Calculated properties

r2SCAN gives Ti₂V₂W₃ (space group R-3m) a unit cell dimension a of 4.429 Å, a length of lattice vector c of 18.82 Å, a density ρ of 11.67 g/cm³, an average nearest-neighbor distance of 2.631 Å and a closest atom–atom distance of 2.597 Å.